{"formula": "trigonal ordered Si0.5Ge0.5", "sg": "P3m1, no. 156", "case": "3 GPa", "xc": "LDA", "calculated smallest direct gap [eV]": 0.960}
{"formula": "tetragonal Ti2Si", "sg": "I4/mcm, no. 140", "xc": "r²SCAN+D3(BJ)+SOC", "formation energy [eV per atom]": -0.76}
{"formula": "cubic LuCu2", "sg": "Fd-3m, no. 227", "xc": "HSE06", "density of states within about 0.2 eV of the Fermi level [states/eV per atom]": 0.530}
{"formula": "trigonal Pt3SeS3Te2", "sg": "P3m1, no. 156", "case": "biaxially strained by +1.2% in the (0001) plane", "xc": "MS-PBEl", "density of states within about 0.2 eV of the Fermi level [states/eV per atom]": 0.371}
{"formula": "trigonal La3In2Si", "sg": "P-3m1, no. 164", "xc": "LDA", "remark": "doubtful: it includes the strain energy of another functional's geometry", "formation energy [eV per atom]": -0.51}
{"formula": "tetragonal CaMnRhP2", "sg": "I-4m2, no. 119", "xc": "GGA-PBEsol", "elastic constant C33 [GPa]": 141.0, "elastic constant C44 [GPa]": 85.63, "Poisson's ratio (Hill average)": 0.201, "longitudinal speed of sound in a polycrystal [km/s]": 6.395, "transverse speed of sound in a polycrystal [km/s]": 3.911, "elastic Debye temperature [K]": 522.2}
{"formula": "monoclinic Cu2NiSiO4", "sg": "P2/m, no. 10", "case": "-1.6% axial strain in the [001] direction", "xc": "r²SCAN", "lowest optical phonon at the zone centre (negative if imaginary) [cm⁻¹]": 88.40}
{"formula": "rock-salt CaO", "sg": "Fm-3m", "case": "+3% uniaxial strain along [110], other dimensions held", "xc": "r²SCAN", "lowest optical phonon at the zone centre (negative if imaginary) [cm⁻¹]": 255.4}
{"formula": "monoclinic Pb3CdTe4", "sg": "C2/m, no. 12", "xc": "GGA-PBEsol", "remark": "doubtful", "mean electronic relative permittivity": 27.99, "long-wavelength refractive index (mean over directions)": 5.290}
{"formula": "rhombohedral SnPb3SeTe3", "sg": "R3m, no. 160", "xc": "SevenNet-l3i5 (machine-learned potential)", "formation energy [eV per atom]": -0.42}
{"formula": "tetragonal Sc2RhNi", "sg": "P4/mmm, no. 123", "xc": "r²SCAN+rVV10", "density of states within about 0.2 eV of the Fermi level [states/eV per atom]": 0.484, "mean Fermi velocity [10⁵ m/s]": 5.170}
{"formula": "rhombohedral BeHgMg2S4", "sg": "R3m, no. 160", "xc": "MACE-MPA-0 (machine-learned potential)", "volume [Å³ per atom]": 21.9}